First-principles data

Q: What does LC-ωPBE give for an O vacancy in the near-interface region of SiO2 on polar-face Al0.25Ga0.75N (5.9 Å into the amorphous SiO2 from interface 1, the metal face, (0001), of Al0.25Ga0.75N against SiO2, total charge 0, reaction: among the atoms of Si-Si + a free H atom, a step that forms Si-H) (remark: one path at one site in one model; the start was held apart, and is no minimum; not checked against measurements)?
A: The IS energy w.r.t. neutral site + H atom at infinite separation is 0.12 eV.

Task: estimate the HSE06 on r²SCAN geometries result for an O atom (bonded to 1 In and 2 Ga at 1.81 to 2.08 Å) in amorphous indium gallium zinc oxide with an atomic ratio of In:Ga:Zn = 1:4:1 (defect-free, quenched sample 5) (remark: such values missed their lab check; a learned potential made the glass).
Answer: C_Q(¹⁷O) 5.30 MHz

Q: What does PBEsol on HSE06 geometries give for S on O's site next to Zr on Si's site in α-quartz SiO2 (P3221) (charge +1, spin 1/2, about C1 symmetry, nucleus: Zr with 5 O at 1.90 to 2.57 Å and 1 S at 2.75 Å, part of the defect, 2.75 Å from the atom with the most spin) (remark: the isotropic part lacks core polarization)?
A: The ⁹¹Zr anisotropic hyperfine coupling constant b (A∥ = a + 2b) is 0.29 MHz.

Task: estimate the transition-state theory on rev-vdW-DF2//r²SCAN+rVV10 result for the reaction SiCl4 → SiCl3* + Cl* (dissociative adsorption) on bare α-Al2O3(0001) (1.37 nm² cell) (remark: r2SCAN+rVV10 missed its lab check on barriers).
Answer: log10 of the rate constant (s⁻¹) for reaction from the adsorbed state at 300 °C 6.6 and log10 of the rate constant (s⁻¹) for reaction from the adsorbed state at 400 °C 7.4

Q: What does r²SCAN+rVV10 give for a shorted capacitor of tetragonal (P4mm) BaTiO3 (001) on SrO-ended SrRuO3(001) and under TiN(001) (17 cation planes thick, ending in TiO2, cubic perovskite SrRuO3 and rock-salt TiN strained to fit the film, abrupt single-domain model, polarized away from the top interface, planes counted from the interface that the polarization points away from) (remark: not checked against measurements; the top electrode is strained by up to 6.1%)?
A: The Bader charge averaged over the cations in cation plane 1 is 2.18 e, the Bader charge averaged over the cations in cation plane 2 is 1.57 e, the Bader charge averaged over the cations in cation plane 3 is 2.29 e, the Bader charge averaged over the cations in cation plane 4 is 1.56 e, the Bader charge averaged over the cations in cation plane 5 is 2.29 e and the Bader charge averaged over the cations in cation plane 6 is 1.56 e.

Q: What does LDA give for Sr+Ta co-substituted Hf0.5Zr0.5O2 with the tetragonal P42/nmc structure (cation-site fractions: 3.12% Sr, 6.25% Ta) (stress-free, one quasi-random Zr15Hf14Ta2SrO64 cell) (remark: not checked against measurements; the tetragonal cell is distorted, and is tetragonal only on average)?
A: The mean optical dielectric constant is 5.41.

Q: What does r2SCAN give for an O atom (bonded to 1 Ga and 3 Zn at 1.90 to 2.30 Å) (the higher in coupling of 2 such) in amorphous ternary oxide containing gallium and zinc in a mole ratio of 1 to 2 (defect-free, quenched sample 5) (remark: such values missed their lab check; a learned potential made the glass)?
A: The C_Q(¹⁷O) is 4.88 MHz and the electric field gradient asymmetry parameter is 0.22.

Task: estimate the HSE06 on r²SCAN geometries result for a Ga atom (bonded to 4 O at 1.84 to 1.93 Å) in amorphous indium gallium zinc oxide with an atomic ratio of In:Ga:Zn = 1:2:1 (defect-free, quenched sample 6) (remark: such values missed their lab check; a learned potential made the glass).
Answer: C_Q(⁷¹Ga) 23.5 MHz

Q: What does optB88-vdW//rev-vdW-DF2 give for the reaction Ti(CH3)2Cp2* → Ti(cyclo[CCHCHCHCH])(CH3)2(Cp)* + H* on Si/Ti-terminated C54-TiSi2(131) (axes a < b < c) (remark: the same calculation in rev-vdW-DF2 missed its lab check)?
A: The intrinsic activation energy of the surface step, from the adsorbed reactant is 0.93 eV and the transition-state level on the energy profile, with the gas-phase reactant as zero is -1.01 eV.

Q: What does PBEsol on HSE06 geometries give for the Mg_Hf–W_Hf center in HZO (HfZrO4) (Pc) (polar orthorhombic phase, Hf and Zr in alternate (001) planes, charge -1, spin 1/2, about C1 symmetry, nucleus: Hf with 7 O at 2.03 to 2.26 Å, 3.81 Å from the atom with the most spin) (remark: hardly checked against measurements for such a metal; the isotropic part lacks core polarization)?
A: The A_iso(¹⁷⁷Hf) is 3.90 MHz and the ¹⁷⁷Hf dipolar HFC A_dip (A∥ = A_iso + 2A_dip) is 0.41 MHz.

Q: What does r²SCAN+rVV10 give for wurtzite AlN with Si on 6.25% of the cation sites and compensating vacancies on 2.08% of the cation sites ((0001) film at +3% biaxial strain, one quasi-random Al44Si3N48 cell, lowest unconstrained path found for polarization reversal in 48 formula units) (remark: not checked against measurements)?
A: The polarization reversal barrier is 60.9 meV per formula unit.

Task: estimate the r²SCAN+rVV10 result for the reaction Y* + 3 F* + 3 Ga(NMe2)3(g) → Y vacancy + Y(NMe2)3(g) + 3 GaF(NMe2)2(g) at a top Y atom (originally bonded to 3 O and 3 F) on fluorine-terminated bixbyite-type Y2O3(111) with a F surface density of 3.1 nm⁻² (1.94 nm² cell) (remark: this method missed its lab check on which materials etch).
Answer: net reaction energy per atom removed 10.90 eV